Simulation summary

Calculations on the 5-cation-layer unsupported (010) slab of polar Pmn2_1 HfO₂ (bare slab, Miller indices for a 3.4 × 5.1 × 3.8 Å cell) with HSE06 on r²SCAN+rVV10 geometries (remark: not checked against measurements; the k-mesh can miss a band edge) yield an IE (higher-E_vac face) of 8.43 eV, an ionization energy of the surface with the lower vacuum level of 7.72 eV, a χ (face with higher E_vac) of 3.39 eV, an electron affinity χ at the face with the lower vacuum level of 2.68 eV and a theoretical energy band gap (counting any surface states) of 5.04 eV. Calculations on an unsupported (110) nanosheet comprising 6 cationic layers of t-ZrO₂ (P42/nmc) (both surfaces with 1 × (2 Cl in place of one O) per 26 Å² cell each, indexed to a 3.6 Å × 3.6 Å × 5.2 Å cell) with r²SCAN+rVV10 (remark: the same calculation in HSE06 missed its lab check; it may have no barrier to the lower form; only metastable; the k-mesh can miss a band edge) yield an IE from the bulk valence band edge (higher-E_vac face) of 9.02 eV and an IE from the bulk valence band edge (lower-E_vac face) of 9.00 eV. Calculations on an unsupported 5-cation-layer (111) slab cleaved from ferroelectric o-Hf₀.₅Zr₀.₅O₂ (Pca21) (polar axis c, Hf and Zr in alternate planes, at -3% biaxial strain, bare, faces named by its polarization as cut) with r²SCAN+rVV10 (remark: not checked against measurements; the film left that phase as it relaxed, and what it became depends on the search; the k-mesh can miss a band edge) yield an ionization potential of the positively poled surface of 7.45 eV, an ionization energy of the negative polar surface of 7.07 eV, an EA of the positively polarized surface of 3.06 eV, an EA (negative polar face) of 2.69 eV and a theoretical energy band gap (counting any surface states) of 4.39 eV.